* (0001) face of beta-Si$_{3}$N$_{4}$ carrying 6.0 silicon-hydrogen bonds and 6.0 NH groups per square nanometre, reaction Ru(tmm)(CO)3 → Ru(tmm)(CO)2* + CO (Ru(tmm)(CO)3 = tricarbonyl(trimethylenemethane)ruthenium), supercell area of 1.50 nm²: rev-vdW-DF2//r2SCAN+rVV10 (remark: r2SCAN+rVV10 missed its lab check on barriers; from a constrained structure, not a true saddle) transition-state energy relative to the adsorbed state 1.59 eV, energy of the transition state with respect to the separated reactants 1.12 eV
* hydroxylated wz-ZnO(0001) slab with a bridging OH surface density of 5.6 nm⁻², Mo(CO)6 adsorbed, 1.08 nm² supercell, gas pressure 10 Pa: transition-state theory on rev-vdW-DF2//r2SCAN+rVV10 (remark: not checked against measurements; the polar slab has an unscreened field) log10 of the equilibrium fractional coverage by the intact molecule at 250 °C, ignoring reactions -10.7
* amorphous MoO$_{3}$ slab with a surface OH density of 4.1 per nm², modeling the native oxide on molybdenum, reaction Hf(MeCp)2Me2 → Hf(MeCp)2Me* + Me* (Hf(MeCp)2Me2 = dimethylbis(methylcyclopentadienyl)hafnium), 1.46 nm² supercell, gas pressure 10 Pa: transition-state theory on rev-vdW-DF2//r2SCAN+rVV10 (remark: this method missed its lab check on sticking probabilities; an upper limit; from a constrained structure, not a true saddle; one patch of a glass that a learned potential made; the product can fall back, so it assumes a further step that takes 1 s; with estimated vibrations) base-10 logarithm of the per-site net rate in s⁻¹ at 150 °C, assuming no competing reactions -3.5, base-10 logarithm of the per-site net rate in s⁻¹ at 250 °C, assuming no competing reactions -3.2, base-10 logarithm of the per-site net rate in s⁻¹ at 350 °C, assuming no competing reactions -3.1, base-10 logarithm of the per-site net rate in s⁻¹ at 450 °C, assuming no competing reactions -4.3
* a-SiO$_{2}$ with a surface OH coverage of 4.1 per nm², reaction O-H* + MoO2Cl2 → O-MoO2Cl* + HCl at a full inhibitor layer of (dimethylamino)dimethyl(octyl)silane (bound by SiMe2(nOct)(NMe2) + H* → SiC10H23* + C2H7N; 2.8 per nm²), 1.45 nm² supercell, gas pressure 10 Pa: transition-state theory on ωB97M-V//r2SCAN+rVV10 (remark: not checked against measurements; an unconfirmed saddle; one patch of a glass that a learned potential made; the slab has a lower form; with estimated vibrations) E$_{a}$(from adsorbed state, 400 °C) in the Arrhenius rate law 2.08 eV, log10 of the rate constant from the adsorbed state in s⁻¹ at 400 °C -3.2, log10 of the rate constant of the reverse reaction in s⁻¹ at 400 °C 8.7, log10 of the reaction probability at 400 °C -15.3
* native oxide of Co metal (wurtzite CoO(0001) model, 5.7 bridging OH groups per nm²), reaction C3H9OSi* + H2 → C3H10OSi + H* at a full inhibitor layer of (dimethylamino)trimethylsilane (bound by SiMe3(NMe2) + H* → SiC3H9* + C2H7N; 2.8 per nm²), 1.40 nm² supercell, gas pressure 10 Pa: transition-state theory on HSE06-D3(BJ)//r2SCAN+rVV10 (remark: r2SCAN+rVV10 missed its lab check on layers' densities and losses) base-10 logarithm of the per-site net rate in s⁻¹ at 150 °C, assuming no competing reactions -12.1, base-10 logarithm of the per-site net rate in s⁻¹ at 250 °C, assuming no competing reactions -8.1, base-10 logarithm of the per-site net rate in s⁻¹ at 350 °C, assuming no competing reactions -5.4, base-10 logarithm of the per-site net rate in s⁻¹ at 450 °C, assuming no competing reactions -3.6
* clean tungsten (110) surface, reaction [C4H9S]* + Si(OH)(OtBu)3 → OH* + [C4H9S]Si(OtBu)3 (Si(OH)(OtBu)3 = tris(tert-butoxy)(hydroxy)silane) at a full inhibitor layer of butanethiol (bound by BuSH → C4H9S* + ½ H2; 6.1 per nm²), less one molecule per cell,, 1.48 nm² supercell, gas pressure 10 Pa: transition-state theory on optB88-vdW//r2SCAN+rVV10 (remark: not checked against measurements; a surface atom is drawn up, over an unknown barrier; an inhibitor lifts off the surface, over an unknown barrier; from a constrained structure, not a true saddle; the final products' energy is unknown; the reference layer relaxed to a lower form; with estimated vibrations) base-10 logarithm of the per-site net rate in s⁻¹ at 150 °C, assuming no competing reactions -97.5, base-10 logarithm of the per-site net rate in s⁻¹ at 250 °C, assuming no competing reactions -79.7, base-10 logarithm of the per-site net rate in s⁻¹ at 350 °C, assuming no competing reactions -67.6
* Si(100)-(2×1), with one NH2 and one H on each dimer, and every NH2 on the same side of the row, methoxo(methyl)bis(methylcyclopentadienyl)hafnium adsorbed, 1.18 nm² cell, gas at 10 Pa: transition-state theory on HSE06-D3(BJ)//r2SCAN+rVV10 (remark: not checked against measurements; crowded by its periodic images) log10 of the equilibrium fractional coverage by the intact molecule at 250 °C, ignoring reactions -7.7
* clean copper (111) surface, reaction C4H11O3Si* + H2 → Si(nBu)(OH)3 + H* at a full inhibitor layer of butyltrihydroxysilane (bound by Si(nBu)(OH)3 → SiC4H11O3* + ½ H2; 5.4 per nm²), 1.48 nm² supercell, gas pressure 10 Pa: transition-state theory on optB88-vdW//r2SCAN+rVV10 (remark: r2SCAN+rVV10 missed its lab check on layers' densities and losses; may be too slow, as its settled product isn't used; other bonds change too; the reference surface relaxed to a lower form) Arrhenius desorption energy E$_{des}$ of the gaseous product, T = 250 °C 1.41 eV, log10 of the desorption rate constant of the gaseous product in s⁻¹ at 250 °C 8.5
* monoclinic ZrO$_{2}$($\bar{1}$11), hydroxylated (4.5 bridging OH per nm²), (benzene)(1,3-cyclohexadiene)ruthenium adsorbed, supercell area of 1.33 nm²: transition-state theory on ωB97M-V//r2SCAN+rVV10 (remark: not checked against measurements) Arrhenius parameter E$_{a}$ of molecular desorption at 250 °C 0.99 eV, 150 °C rate constant for desorption as the intact molecule, as log10(k/s⁻¹) 6.2, 250 °C rate constant for desorption as the intact molecule, as log10(k/s⁻¹) 8.5, 350 °C rate constant for desorption as the intact molecule, as log10(k/s⁻¹) 10.0, 450 °C rate constant for desorption as the intact molecule, as log10(k/s⁻¹) 11.1
* a-HfO$_{2}$ with a surface OH coverage of 6.7 per nm², full inhibitor layer of FC6H4NH2 (bound by FC6H4NH2 + OH* → C6H5NF* + H2O), 1.19 nm² periodic slab, molecular surface concentration 3.3 nm⁻²: r2SCAN+rVV10 (remark: one patch of a glass that a learned potential made) largest gap diameter with the least tightly bound molecule missing 2.8 Å
* bare TiC(100), tetrakis(dimethylamido)hafnium adsorbed, 1.21 nm² cell: transition-state theory on rev-vdW-DF2//r2SCAN+rVV10 (remark: not checked against measurements) Arrhenius parameter E$_{a}$ of molecular desorption at 250 °C 2.19 eV, 150 °C rate constant for desorption as the intact molecule, as log10(k/s⁻¹) -2.3, 250 °C rate constant for desorption as the intact molecule, as log10(k/s⁻¹) 2.7, 350 °C rate constant for desorption as the intact molecule, as log10(k/s⁻¹) 6.0, 450 °C rate constant for desorption as the intact molecule, as log10(k/s⁻¹) 8.5
* hydroxylated hexagonal La2O3(0001), with 10.0 OH per nm², reaction Ru(tmm)(CO)3 → Ru(tmm)(CO)2* + CO (Ru(tmm)(CO)3 = tricarbonyl(trimethylenemethane)ruthenium) at a full inhibitor layer of aniline (bound by aniline + OH* → C6H6N* + H2O; 3.3 per nm²), less one molecule per cell,, 1.20 nm² cell: r2SCAN+rVV10 (remark: the slab has a lower form; the surface has many forms, and lower ones may exist) Ru–O distance between the reacting atoms in the transition state 3.01 Å, Ru–C distance between the reacting atoms in the transition state 3.99 Å
* clean molybdenum (110) surface, reaction [C4H9S]* + InCp → C5H5* + [C4H9S]In (InCp = (cyclopentadienyl)indium) at a full inhibitor layer of butanethiol (bound by BuSH → C4H9S* + ½ H2; 5.9 per nm²), 1.54 nm² supercell, gas pressure 10 Pa: transition-state theory on optB88-vdW//r2SCAN+rVV10 (remark: not checked against measurements; a higher saddle may lie on the way; an unconfirmed saddle; with estimated vibrations) E$_{a}$(from adsorbed state, 250 °C) in the Arrhenius rate law 2.44 eV, log10 of the rate constant from the adsorbed state in s⁻¹ at 250 °C -11.8, log10 of the reaction probability at 250 °C -25.4
* GaN(0001) fully covered by OH and H$_{2}$O in a 3:1 ratio, one per top Ga site, RuO4 adsorbed, 1.05 nm² supercell, gas pressure 10 Pa: transition-state theory on optB88-vdW//r2SCAN+rVV10 (remark: not checked against measurements; the polar slab has an unscreened field; the slab has a lower form) log10 of the equilibrium fractional coverage by the intact molecule at 250 °C, ignoring reactions -8.0
* bare Si(100), with buckled dimers (p(2×2)) versus amorphous Si3N4 with 4.3 NH2 and 4.3 NH per nm², initial uptake of SiCl4 with no inhibitor, precursor at 10 Pa: transition-state theory on r2SCAN+rVV10 (no better than guessing on published processes) (remark: this method missed its lab check on sticking probabilities; first steps on ideal surfaces, not a film's selectivity; one patch of a glass that a learned potential made; the slab has a lower form; this approach missed its lab check on selectivity; uptake on Si3N4 may be too low; uptake on bare Si may be too low) log10 of the uptake-rate selectivity for bare Si over Si$_{3}$N$_{4}$ at 400 °C -0.5, log10 of the uptake-rate selectivity for bare Si over Si$_{3}$N$_{4}$ at 500 °C -0.3, log10 of the uptake-rate selectivity for bare Si over Si$_{3}$N$_{4}$ at 600 °C -0.3
* hydroxylated rutile-type SnO$_{2}$(110) with 4.7 μ1-OH and 4.7 μ2-OH per nm², reaction Mo(CO)6 → Mo(CO)5* + CO, supercell area of 1.29 nm²: HSE06-D3(BJ)//r2SCAN+rVV10 (remark: not checked against measurements; sensitive to the slab's thickness) ΔE$_{rxn}$ (separated reactants → adsorbed products) 0.39 eV, overall energy change of reaction from isolated reactants to isolated products 0.33 eV
* clean iridium (111) surface, inhibitor layer of (dimethylamino)trimethylsilane (bound by SiMe3(NMe2) → SiC5H14N* + ½ H2), 1.59 nm² periodic slab, molecular surface concentration 0.6 nm⁻²: r2SCAN+rVV10 surface work function 4.56 eV
* bare Ru(0001), RuO4 adsorbed on a full inhibitor layer of octylphosphonic acid (bound by OctPO3H2 → PC8H18O3* + ½ H2; 5.7 per nm²), less one molecule per cell,, 1.57 nm² cell: transition-state theory on optB88-vdW//r2SCAN+rVV10 (remark: not checked against measurements; the adsorbed precursor is ionized, so this holds only at about one per cell; the reference layer relaxed to a lower form; with estimated vibrations) Arrhenius parameter E$_{a}$ of molecular desorption at 250 °C 1.36 eV, 150 °C rate constant for desorption as the intact molecule, as log10(k/s⁻¹) -0.8, 250 °C rate constant for desorption as the intact molecule, as log10(k/s⁻¹) 2.3, 350 °C rate constant for desorption as the intact molecule, as log10(k/s⁻¹) 4.4
* amorphous Si2N2O with 1.7 NH2, 3.4 OH and 3.4 NH per nm², (1-ethyl-1,4-cyclohexadiene)(ethylbenzene)ruthenium adsorbed, 1.18 nm² cell: transition-state theory on optB88-vdW//r2SCAN+rVV10 (remark: not checked against measurements; one patch of a glass that a learned potential made; the slab has a lower form) Arrhenius parameter E$_{a}$ of molecular desorption at 250 °C 1.06 eV, 150 °C rate constant for desorption as the intact molecule, as log10(k/s⁻¹) 5.6, 250 °C rate constant for desorption as the intact molecule, as log10(k/s⁻¹) 8.1, 350 °C rate constant for desorption as the intact molecule, as log10(k/s⁻¹) 9.7, 450 °C rate constant for desorption as the intact molecule, as log10(k/s⁻¹) 10.8
* Si$_{0.5}$Ge$_{0.5}$(100)-2×1 surface with one chlorine atom bonded to each end of every dimer, Si3H8 adsorbed, 1.22 nm² supercell, gas pressure 10 Pa: transition-state theory on rev-vdW-DF2//r2SCAN+rVV10 (remark: not checked against measurements; one random arrangement of the alloy) log10 of the equilibrium fractional coverage by the intact molecule at 250 °C, ignoring reactions -9.8
* clean CoSi$_{2}$(111) terminated by a Si-Co-Si trilayer, HfCl4 adsorbed on a full inhibitor layer of aniline (bound by aniline → C6H6N* + H*; 3.6 per nm²), supercell area of 1.10 nm²: transition-state theory on optB88-vdW//r2SCAN+rVV10 (remark: not checked against measurements; with estimated vibrations) Arrhenius parameter E$_{a}$ of molecular desorption at 250 °C 0.62 eV, 150 °C rate constant for desorption as the intact molecule, as log10(k/s⁻¹) 9.5, 250 °C rate constant for desorption as the intact molecule, as log10(k/s⁻¹) 11.0, 350 °C rate constant for desorption as the intact molecule, as log10(k/s⁻¹) 11.9
* bare TiN(100) slab, reaction AlHMe2 → C2H6Al* + H* (by C-H scission, on the surface's metal atoms; AlHMe2 = hydridodimethylaluminium) at a full inhibitor layer of aniline (bound by aniline → C6H6N* + ½ H2; 4.5 per nm²), 1.78 nm² supercell, gas pressure 10 Pa: transition-state theory on r2SCAN+rVV10 (remark: not checked against measurements; an unconfirmed saddle; assumes that the H is carried off; other bonds change too; with estimated vibrations) base-10 logarithm of the per-site net rate in s⁻¹ at 150 °C, assuming no competing reactions -22.8, base-10 logarithm of the per-site net rate in s⁻¹ at 250 °C, assuming no competing reactions -18.9, base-10 logarithm of the per-site net rate in s⁻¹ at 350 °C, assuming no competing reactions -16.2
* clean platinum (111) surface, reaction C6H9* + H2 → hexyne + H* at a full inhibitor layer of 3-hexyne (bound by hexyne → C6H9* + ½ H2; 3.0 per nm²), 1.67 nm² supercell, gas pressure 10 Pa: transition-state theory on optB88-vdW//r2SCAN+rVV10 (remark: r2SCAN+rVV10 missed its lab check on layers' densities and losses; the loss may only thin the layer) base-10 logarithm of the per-site net rate in s⁻¹ at 150 °C, assuming no competing reactions -6.5, base-10 logarithm of the per-site net rate in s⁻¹ at 250 °C, assuming no competing reactions -4.7, base-10 logarithm of the per-site net rate in s⁻¹ at 350 °C, assuming no competing reactions -3.4, base-10 logarithm of the per-site net rate in s⁻¹ at 450 °C, assuming no competing reactions -2.5
* clean cobalt (0001) surface, reaction Ru(tmm)(CO)3 → Ru(tmm)(CO)3* (between the inhibitors; Ru(tmm)(CO)3 = tricarbonyl(trimethylenemethane)ruthenium) at a full inhibitor layer of trimethoxy(propyl)silane (bound by Si(nPr)(OMe)3 → SiC6H15O3* + ½ H2; 1.4 per nm²), 1.47 nm² supercell, gas pressure 10 Pa: transition-state theory on rev-vdW-DF2//r2SCAN+rVV10 (remark: not checked against measurements; from a constrained structure, not a true saddle; the top may be a constrained point on the way into the layer; with estimated vibrations) base-10 logarithm of the per-site net rate in s⁻¹ at 150 °C, assuming no competing reactions -3.4, base-10 logarithm of the per-site net rate in s⁻¹ at 250 °C, assuming no competing reactions -2.9, base-10 logarithm of the per-site net rate in s⁻¹ at 350 °C, assuming no competing reactions -2.5